Simulation summary

* SrCaZn2F8 (strontium calcium zinc fluoride) [I-4]: r2SCAN + spin-orbit coupling valence-band spin splitting 0.00 meV, spin splitting of the conduction band 0.00 meV
* MgZr4InN2 [P-6m2]: r2SCAN meta-GGA N 2p electron count per atom (filled states) 4.0, centroid of the occupied N 2p PDOS (EF = 0) -5.37 eV
* NaCrHfS4 (sodium chromium hafnium sulfide) [P2/m]: r2SCAN meta-GGA total magnetic moment per atom 0.00 μB/atom
* Sc-Ni-Ru compound Sc4Ni3Ru [P4/mmm]: r2SCAN meta-GGA average volume per atom 15.8 A^3/atom
* CsZnO [Immm]: r2SCAN+rVV10 NN Zn–O separation 1.94 Å, NN Cs–O separation 3.02 Å
* Ba-Sr-Pd-Al compound BaSrPdAl [R3m]: r2SCAN+rVV10 Sr quadrupolar coupling constant CQ (absolute value) 5.36 MHz, maximum strontium nuclear quadrupole resonance (NQR) frequency 0.893 MHz, EFG Vzz (Pd) 4.62 ×10²¹ V/m², quadrupole asymmetry parameter for palladium 0.00, Pd quadrupolar coupling constant CQ (absolute value) 73.8 MHz, maximum palladium nuclear quadrupole resonance (NQR) frequency 22.1 MHz
* Ti-Fe-Rh-Zn compound TiFeRh4Zn2 [P4/mmm]: r2SCAN meta-GGA ΔHf -0.63 eV per atom
* Y3CoAl3Ge2 (yttrium cobalt aluminum germanide) [P-62m]: r2SCAN meta-GGA average Bader volume of Y 15.6 Å³, average Bader volume of Co 24.8 Å³, average Bader volume of Al 13.7 Å³, average Bader volume of Ge 29.8 Å³
* Sc2Rh4Pd2B (scandium rhodium palladium boride) [I4/mmm]: r2SCAN meta-GGA d ln M/d ln V 7.71, bulk modulus of elasticity 192 GPa
* Sr-Ir-In-Ga compound Sr2Ir4InGa3 [P-4m2]: r2SCAN meta-GGA orbital-resolved DOS at EF for Sr 4d (eV⁻¹ per Sr atom) 0.21, orbital-resolved DOS at EF for Ir 5d (eV⁻¹ per Ir atom) 0.40, orbital-resolved DOS at EF for In 5s (eV⁻¹ per In atom) 0.057, orbital-resolved DOS at EF for In 5p (eV⁻¹ per In atom) 0.28, orbital-resolved DOS at EF for Ga 4s (eV⁻¹ per Ga atom) 0.051, orbital-resolved DOS at EF for Ga 4p (eV⁻¹ per Ga atom) 0.31
* RbCuZnS2 (rubidium copper zinc sulfide) [Cmme]: r2SCAN meta-GGA electron mass parallel to the c-axis 0.40 m_e, me*[100] 0.44 m_e, electron effective mass along the b axis 0.54 m_e
* SrMnRhGe2 (strontium manganese rhodium germanide) [I-4m2]: r2SCAN meta-GGA bulk modulus K 78 GPa